{"formula": "4Hb-tantalum disulfide", "case": "Na replacing Ta (Na(Ta)) (site 2 of 2), 1-in-12 replacement", "xc": "optB88-vdW", "substitution energy E_sub [eV]": 3.33}
{"formula": "La8Sb5Te", "sg": "I-4", "case": "Pb substituting for Sb (site 2 of 2), 1 in 10", "xc": "AM05", "remark": "doubtful: it includes the strain energy of another functional's geometry", "substitution energy E_sub [eV]": 1.32}
{"formula": "Zr₂TiNbN₄ (zirconium titanium niobium nitride)", "sg": "P4mm", "case": "C replacing N (C(N)) (next to 4 Nb, 1 Ti and 1 Zr), 1-in-16 replacement", "xc": "SevenNet-l3i5 (machine-learned potential)", "substitution energy E_sub [eV]": 0.78}
{"formula": "trirutile zinc tantalate", "case": "C replacing O (C(O)) (site 1 of 2), 1-in-24 replacement", "xc": "HSE06", "substitution energy E_sub [eV]": 8.57}
{"formula": "BeZnTe₂ (beryllium zinc telluride)", "sg": "Cm", "case": "Cu replacing Zn (Cu(Zn)) (site 2 of 2), 1-in-8 replacement", "xc": "r2SCAN+rVV10", "substitution energy E_sub [eV]": 1.28}
{"formula": "Pb₂AlTaO₆ (lead aluminum tantalum oxide)", "sg": "R3̄", "case": "Si replacing Al (Si(Al)), 1-in-4 replacement", "xc": "vdW-DF-cx", "remark": "doubtful: it includes the strain energy of another functional's geometry", "substitution energy E_sub [eV]": 3.03}
{"formula": "Ac2NOCl", "sg": "P3m1", "case": "I substituting for Cl, 1 in 9", "xc": "PBEsol", "substitution energy E_sub [eV]": 1.32}
{"formula": "In₂Ag₂GeSe₆", "sg": "Cc", "case": "vanadium replacing Ge, 1-in-4 replacement", "xc": "LDA", "remark": "doubtful: it includes the strain energy of another functional's geometry", "substitution energy E_sub [eV]": -0.35}